B3 aluminium antimonide, W at an interstitial site (W_i) by HSE06 (remark: a lower state may be missing; spin-orbit coupling matters here, and is left out; less sure for a partly filled d or f shell; this method missed its lab check) -> (0/+) charge transition level above the VBM 0.60 eV, donor ionization energy (0/+) 1.16 eV
gas-phase dissociative ionization e⁻ + Ti(C5Me5)(OMe)2 → Ti(C5Me5)(OMe)⁺ + OCH3 + 2 e⁻ by B2GP-PLYP-D3(BJ)//ωB97X-D3(BJ) (remark: not checked against measurements) -> thermochemical reaction threshold ΔE(0 K) 10.00 eV
reaction Ni(tmeda)Cl2* → Ni(CH3N(CH2)CH2CH2N(CH3)CH3)Cl2* + H* on Al/Ni-terminated NiAl(110) precovered with 12.2 Al per nm², 1.64 nm² cell, tmeda: tetramethylethylenediamine by harmonic transition-state theory on r2SCAN+rVV10//rev-vdW-DF2 (remark: the same calculation in rev-vdW-DF2 missed its lab check on clean surfaces' barriers; only an estimate, as no saddle converged; may be too fast, as any rise to the separated fragments isn't counted; may be bound too weakly, as this method favours another spin) -> log10 of the reactive uptake coefficient per gas-surface collision at T = 300 °C 0.0
H-covered Mo(110) at a coverage of 1.2 H atoms/nm², starting from the clean surface, removal of one surface atom as Mo(g), 0.84 nm² cell by rev-vdW-DF2//r2SCAN+rVV10 (remark: not checked against measurements; an upper bound) -> E_rem, lowest value among the sites found, any ligands sourced from the surface 8.15 eV
F/Al3Ti(110) adlayer system with atomic F on the Al termination, 1.4 nm² cell by rev-vdW-DF2 (remark: not checked against measurements; the surface itself rearranges) -> average formation energy per adsorbed species at 12.9 per square nanometre, relative to F2 in the gas phase -4.45 eV, average formation energy per adsorbed species at 17.1 per square nanometre, relative to F2 in the gas phase -4.39 eV
*BH3 → *BH2 + *H over Rh(211) by RPBE//rev-vdW-DF2 -> Ea from the adsorbed reactant 0.15 eV, transition-state level on the energy profile, with the gas-phase reactant as zero -2.00 eV
ordered In0.125Al0.875N (space group Cm), Bi on the In site (BiIn), an ordered alloy by HSE06 (remark: spin-orbit coupling matters here, and is left out; the host's gap may be too narrow) -> (+/2+) charge transition level above the VBM 2.00 eV, (+/2+) charge transition level below the CBM 2.55 eV, (0/+) charge transition level above the VBM 2.69 eV, donor ionization energy (0/+) 1.86 eV
O vacancy near the interface of La-doped HfO2/SiO2 on Si(001), 0.2 Å into the amorphous HfO2 from interface 2, the first interface of SiO2 with HfO2 by HSE06 (remark: one site in one model; a metastable level; this method missed its lab check) -> +1/0 CTL with respect to the VBM of Si 0.71 eV
reaction BC* → B* + C* on Al-terminated γ-TiAl(110) by optB88-vdW//rev-vdW-DF2 (remark: not checked against measurements) -> reaction energy with each species adsorbed separately 0.51 eV
lone O adatom on free-standing phosphorene-like (puckered) monolayer GeS by r2SCAN+rVV10 (remark: the same atoms are lower as another defect; depends on the cell's size; not checked against measurements) -> E_form (neutral, from O2 gas) -1.71 eV
LiF(100) facet, reaction Li* + F* + Al(CH3)3(g) → Li(CH3)* + AlF(CH3)2(g) at a top Li atom (originally bonded to 5 F), 1.18 nm² cell by r2SCAN+rVV10 (remark: not checked against measurements) -> reaction energy of the ligand's uptake 1.48 eV
zincblende Si0.5Ge0.5 (space group F-43m), Si vacancy defect (VSi), an ordered alloy, net spin 3 μB at charge -1 and 2 μB at charge -2 by DD-r2SCAN + one-dimensional multiphonon theory with HSE06 coupling (remark: the spin is unsure; the carrier changes its orbital on the way; from an extrapolated curve; such values missed their lab check badly, and real capture can be far faster) -> σn(T = 300 K) for direct multiphonon capture of an electron at a defect of charge -1 2.3e-16 cm²
substitutional As at a top-layer Al site of the Al/Ru-terminated RuAl(110) surface by RPBE on rescaled rev-vdW-DF2 geometries (remark: the same calculation in rev-vdW-DF2 missed its lab check on pure metals) -> substitutional impurity formation energy (μ_As set by gaseous AsH3 minus 3/2 H2, μ_Al by bulk solid Al) -0.65 eV, ΔE_seg (this site minus the equivalent site at 4.2 Å depth) -0.95 eV
WOF4 + CH3OH → WO(CH3O)F3 + HF (gas-phase protonolysis) by CCSD(T)//ωB97X-D3(BJ) (remark: the same calculation in ωB97M-V missed its lab check on transition metals' reaction enthalpies) -> H(products) − H(reactants) at 298 K -3.1 kJ/mol
clean Ta(110) single-crystal surface, ordered monolayer of the thiol C2H6S (R-SH → RS* + ½ H2, R = ethyl), 4.35 molecules per nm², 1 per cell by r2SCAN+rVV10 on rev-vdW-DF2 geometries (remark: this kind of calculation missed its lab check; such changes were mostly too negative) -> work function shift relative to the uncoated surface -2.56 eV
amorphous ternary oxide containing gallium and zinc in a mole ratio of 1 to 1, Ga atom (bonded to 4 O at 1.84 to 1.87 Å), defect-free, quenched sample 1 by r2SCAN with semicore states (remark: such values missed their lab check; a learned potential made the glass) -> NQCC C_Q for Ga-71 14.0 MHz
beta-trisilicon tetranitride (space group P63/m), Fe at an interstitial site (Fe_i), net spin 3 μB at charge -1 and 2 μB at charge -2, in a metastable form at charge -1 by r2SCAN (remark: this method missed its lab check) -> (2-/-) charge transition level above the VBM 3.63 eV, (2-/-) charge transition level below the CBM 1.35 eV
amorphous In-Ga-Zn oxide (In:Ga:Zn = 3:1:2), O atom (neighbours Ga at 1.87 Å (which has 4 O), Zn at 1.98 Å (4 O), Zn at 1.99 Å (4 O), In at 2.54 Å (4 O); 3.35 Å from the defect) at an O vacancy (charge 0; the missing O was bonded to 2 In and 1 Ga; nearest metals Ga at 1.5 Å, In at 1.8 Å, In at 2.5 Å, Ga at 3.4 Å and Zn at 3.5 Å), 1 eV broadening, energy scale calibrated to ZnO's measured peak by LAK with a full core hole on r2SCAN geometries (remark: such values missed their lab check; a learned potential made the glass) -> onset energy of the oxygen K-edge NEXAFS spectrum at the 0.25 Mb level 531.72 eV, centroid energy of the O K-edge absorption spectrum between 528 and 548 eV 538.21 eV, E_peak (O K-edge XAS, peak 1 of 3) 534.9 eV, energy of the 2nd of 3 peaks in the O K-edge XANES 536.2 eV, position of the 3rd of 3 oxygen K-edge X-ray absorption peaks 544.7 eV
dangling bond of O3≡Si• type near the SiO2/Si0.75Ge0.25(001) interface (Si0.75Ge0.25 strained to Si), 3.6 Å into the amorphous SiO2 from interface 2 by r2SCAN (remark: one site in one model; one charge is only metastable; the same calculation in HSE06 missed its lab check) -> (+1/0) charge transition level above the VBM of Si0.75Ge0.25 -0.50 eV
clean Ag(111) single-crystal surface, ordered monolayer of the thiol C11H24S (R-SH → RS* + ½ H2, R = undecyl) by r2SCAN+rVV10 on rev-vdW-DF2 geometries (remark: not checked against measurements; without the metal adatoms that real thiolates bind; a small difference, which magnifies errors) -> reaction energy ΔEr per molecule inserted into the monolayer (from 3.97 to 4.63 molecules/nm², negative if downhill) -1.7 eV, reaction energy ΔEr per molecule inserted into the monolayer (from 4.63 to 5.56 molecules/nm², negative if downhill) -1.5 eV
OH-terminated amorphous SiO2 (4.1 OH nm⁻²), inhibitor layer of pinacolborane (bound by HBpin + H* → BC6H12O2* + H2), 1.45 nm² cell, 0.7 molecules per nm² by r2SCAN+rVV10 (remark: one patch of a glass that a learned potential made; sensitive to the site; the slab has a lower form; this layer may not form) -> average B-O bond length to the surface 1.36 Å, mean Bader charge of the largest adsorbed fragment of a molecule 0.87 e, inhibitor-induced change in the dipole moment of the cell, relative to the uninhibited surface, positive if its positive end points away from the surface 0.11 e Å
Pt6 cluster adsorbed on clean GaN(10-10), unreacted with the surface by r2SCAN+rVV10 (remark: this method missed its lab check; a larger cell may hold a lower, longer shape) -> energy of the heaped or upright form less the flat-lying form -0.14 eV
hydroxylated m-HfO2(-111), OH_t = 2.3 nm⁻² and OH_br = 2.3 nm⁻² (t = terminal, br = bridging), reaction O-H* + HfCp(NMe2)3 → O-Hf(NMe2)3* + CpH (first ligand exchange), 1.31 nm² cell by RPBE//r2SCAN+rVV10 (remark: r2SCAN+rVV10 missed its lab check on barriers; a higher saddle may lie on the way; a lower path may exist) -> transition-state energy relative to the adsorbed state 0.62 eV, ΔETS with reactants at infinite separation as reference 2.29 eV, barrier for the back reaction of the adsorbed products 2.43 eV, overall energy barrier including desorption (largest rise from any state to a later one) 2.29 eV
reaction Ti(N(CH3)2)(Cp)* → Ti(N(CH3)2)* + (Cp)* on Si-terminated C54-TiSi2(111) by harmonic transition-state theory on r2SCAN+rVV10//rev-vdW-DF2 (remark: the same calculation in rev-vdW-DF2 missed its lab check on barriers; the surface itself rearranges; no saddle, and the path may rise further) -> log₁₀(k_−1/s⁻¹), reverse step, per site with θ = 1 for each reacting adsorbate, T = 300 °C 4.0
a-InGaZnO4 (low density, 5.24 g/cc), O atom (bonded to 1 In, 2 Ga and 1 Zn; 3.13 Å from the defect) at interstitial H (charge -1; as a hydroxyl; nearest metals Zn at 2.3 Å, Zn at 2.6 Å, In at 2.9 Å, In at 3.0 Å and In at 3.3 Å) by HSE06 on r2SCAN geometries (remark: such values missed their lab check; a learned potential made the glass; metals trap two of the electrons, and in HSE06 such forms are almost never as stable as charge +1) -> C_Q(¹⁷O) 1.28 MHz
added Li atom in a-CaMgSi2O6, charge +1, mean over cells by PBEsol on r2SCAN geometries (remark: not checked against measurements; a learned potential made the glass) -> ΔE‡ for 10 Å migration from the lowest-energy site 1.03 eV
2H-MoS2 (space group P63/mmc), C on S's site next to C on S's site, 2H polytype, at the measured lattice, charge 0, atom: Mo with 2 C at 2.02 to 2.03 Å and 4 S at 2.40 Å, 2.0 Å from the defect by PBEsol ΔSCF on r2SCAN geometries (remark: such values missed their lab check, which had only other elements) -> Mo 3d core-level shift relative to the perfect crystal -0.40 eV
m-ZrO2 (space group P21/c) with substitutional Sc at 3.12% of cation sites and F at 1.56% of anion sites, stress-free, one quasi-random Zr31ScO63F cell by LDA -> εr^S (static, mean) 19.2, lowest eigenvalue of the clamped static dielectric tensor 15.8, intermediate principal value of the clamped static dielectric tensor 20.1, largest principal static εr at constant strain 21.8
transformation of CH3C(O)OOH plus GeH(OH)(SiH3)2 into CH3COOH plus Ge(OH)2(SiH3)2 under aqueous conditions, undissociated molecules at 1 mol/L in pure water, no explicit solvent by r2SCAN-D4/SMD//B3LYP-D4 (remark: checked against only a few measurements) -> G(products) − G(reactants) at 25 °C -363.1 kJ/mol
vacancy-compensated Mg-doped Pca2₁ HfO2, Mg on 6.25% of cation sites and vacancies on 3.12% of O sites, (111) film at 0% biaxial strain, one quasi-random Hf30Mg2O62 cell, single domain, axis 1 the long one and 3 along the polarization as counted from fluorite by r2SCAN+rVV10 (remark: not checked against measurements) -> substrate-clamped piezoelectric constant d33,f in the out-of-plane direction -0.68 pm/V
vacancy-compensated La-doped Pca2₁ Hf0.5Zr0.5O2, La on 6.25% of cation sites and vacancies on 1.56% of O sites, (111) film at +1% biaxial strain, one quasi-random Hf15Zr15La2O63 cell by r2SCAN+rVV10 -> Bader charge of La (average) 2.14 e, Bader charge of Hf (average) 2.73 e, Bader charge of Zr (average) 2.68 e, Bader charge of O (average) -1.36 e
HMe-amd adsorbed on Ni(111), HMe-amd: N,N'-dimethylacetamidine by optB88-vdW//rev-vdW-DF2 (remark: the same calculation in rev-vdW-DF2 missed its lab check) -> adsorbate binding energy (negative = attractive) -1.64 eV, formation energy referenced to gas-phase CH4, NH3 and H2 2.85 eV